Calculated properties

compound & symmetry & system & theory & remark & result \\
\hline
Zn$_5$In$_2$Te$_8$ & I$\bar{4}$m2 & - & r2SCAN+rVV10 and r2SCAN & signs depend on the cell's orientation & piezoelectric stress coefficient e$_{15}$ 0.01 C/m²; piezoelectric stress coefficient e$_{31}$ -0.02 C/m² \\
Cu2HgSnTe2S2 & Fmm2 & holes & r2SCAN with spin–orbit coupling & The undoped crystal's own electrons and holes change the coefficient by 10 μV/K or more up to 10²⁰ per cm³ at 300 K, up to 10²⁰ at 600 K and up to 10²¹ at 900 K, and the second set's often at heavier doping and lower temperature too. Those values, of which some even have their sign reversed, hang on the overlap, and on giving electrons and holes the same relaxation time. r2SCAN can close a real gap. HSE06 gives these bands a gap of 0.23 eV & Seebeck coefficient (1e+18 cm⁻³ doping, 300 K) 7 μV/K; Seebeck coefficient (1e+19 cm⁻³ doping, 300 K) 12 μV/K; Seebeck coefficient (1e+20 cm⁻³ doping, 300 K) 47 μV/K; Seebeck coefficient (1e+21 cm⁻³ doping, 300 K) 58 μV/K \\